First-principles data

AlAs3HgSi [C222] by r2SCAN+rVV10 → heat of formation -0.17 eV atom⁻¹
Sb23O30F3 [Cm] by r2SCAN+rVV10 → heat of formation -1.42 eV atom⁻¹
Ca3CdO4 [I4/mmm] by r2SCAN+rVV10 → heat of formation -2.80 eV atom⁻¹
CdS2Sn [Pnma] by r²SCAN → heat of formation -0.61 eV atom⁻¹
Mo3O8 [Cmmm] by HSE → heat of formation -1.86 eV atom⁻¹
BeWO4N2 [P63mc] by r2SCAN+rVV10 → heat of formation -1.89 eV atom⁻¹
TlPa3O8 [R-3m] by r2SCAN+rVV10 → heat of formation -3.51 eV atom⁻¹
CTe3Zr5 [P63/mcm], NSP calculation by r²SCAN → heat of formation -0.77 eV atom⁻¹
ZnGaAlO4 [Imma] by HSE → heat of formation -2.32 eV atom⁻¹
calcium pyroarsenate [Pnma] by r²SCAN → heat of formation -2.26 eV atom⁻¹
LiNaO21Si10 [P-1] by r2SCAN+rVV10 → heat of formation -2.94 eV atom⁻¹
C8Ta6Zr3 [P-31m], NSP calculation by r²SCAN → heat of formation -0.86 eV atom⁻¹
Co2Mn4O11 [P-1] by r2SCAN+U → heat of formation -1.61 eV atom⁻¹
K27Li4NaSi32 [R3] by r²SCAN → heat of formation -0.16 eV atom⁻¹
Ru3Sb3Sn4 [Im-3m] by r²SCAN → heat of formation -0.20 eV atom⁻¹
O6SrTi2Tl2 [I4/mmm] by GGA-PBEsol → heat of formation -2.43 eV atom⁻¹